ωB97M-V//r2SCAN+rVV10 run on otherwise hydrogen-covered Si0.75Ge0.25(001)-(2×1) surface, epitaxially strained to the Si lattice parameter (−1.0%), reaction SiHCl3(g) → SiHCl2* + Cl* (dissociative adsorption; SiHCl2 goes to the Ge atom and Cl to the Si atom) at the two atoms of one dimer (bare Si and bare Ge), surface supercell of 2.36 nm² (remark: r2SCAN+rVV10 missed its lab check on barriers; one random arrangement of the alloy) finished: activation energy from the adsorbed state = 0.29 eV, TS energy vs. separated reactants = -0.22 eV, barrier for the reverse reaction = 2.10 eV, overall reaction barrier, maximum energy rise from any state to a subsequent state = 0.29 eV
r2SCAN with semicore states run on amorphous In-Ga-Zn oxide (In:Ga:Zn = 1:3:6), O atom (bonded to 2 Ga and 2 Zn at 1.83 to 2.47 Å), defect-free, quenched sample 4 (remark: such values missed their lab check; a learned potential made the glass) finished: C_Q(¹⁷O) = 3.47 MHz
transition-state theory on r2SCAN+rVV10 run on amorphous HfO2 with 6.7 OH/nm², reaction [C2H5O]* + HfCp(NMe2)3 → NMe2* + [C2H5O]Hf(C5H5)(NMe2)2 (HfCp(NMe2)3 = (cyclopentadienyl)tris(dimethylamido)hafnium) at a full inhibitor layer of ethanol (bound by EtOH + OH* → C2H5O* + H2O; 5.9 per nm²), A = 1.19 nm², P = 10 Pa (remark: not checked against measurements; a higher saddle may lie on the way; from a constrained structure, not a true saddle; one patch of a glass that a learned potential made; the constraint may raise the top; with estimated vibrations) finished: log10 of the forward prefactor in s⁻¹ at 250 °C, with the adsorbed state as the initial state = 8.1, log10(k/s⁻¹) from the adsorbed state at 250 °C = -22.5
LAK on r2SCAN geometries run on amorphous 1:1:2 indium-gallium-zinc oxide, O atom (bonded to 2 In, 1 Ga and 1 Zn; 3.65 Å from the defect) at interstitial H (charge -1; as a hydroxyl; nearest metals Ga at 2.5 Å, Zn at 2.8 Å, In at 2.9 Å, Ga at 3.0 Å and Zn at 3.3 Å) (remark: such values missed their lab check; a learned potential made the glass; metals trap two of the electrons, and in HSE06 such forms are almost never as stable as charge +1; includes a lasting rearrangement of the glass) finished: C_Q(¹⁷O) = 1.54 MHz
B2GP-PLYP-D3(BJ)//ωB97X-D3(BJ) run on reaction RuF3Cl(g) + e⁻ → RuF2Cl⁻(g) + F(g) (remark: not checked against measurements; a ground state's spin is unsure) finished: thermochemical threshold at 0 K = -0.01 eV
CCSD(T)//ωB97X-D3(BJ) run on gas-phase dissociative electron attachment e⁻ + RhMe → Rh + CH3⁻ (remark: not checked against measurements; a ground state's spin is unsure; an atom's spin-orbit lowering may be too small) finished: thermochemical threshold at 0 K = 2.31 eV
ωB97M-V/SMD//B3LYP-D4 with no outer waters run on [Ni(CH4N2O)(H2O)5]²⁺(aq), octahedral, triplet, ligand bound by 1 carbonyl O; ligand, in any protonation state: urea finished: highest occupied MO energy = -10.383 eV, lowest virtual orbital energy εL (possibly a diffuse state) = 0.385 eV, ΔG_solv (implicit solvent) = -835.2 kJ mol⁻¹, molecular dipole moment referenced to the center of mass = 3.48 D
detailed balance with unit sticking on rev-vdW-DF2 run on MoBr3* on Si-terminated Mo3Si(110) (remark: this method missed its lab check on binding energies) finished: log10(kd/s⁻¹) for desorption at 200 °C = -30.0, log10(kd/s⁻¹) for desorption at 300 °C = -21.6, log10(kd/s⁻¹) for desorption at 400 °C = -15.7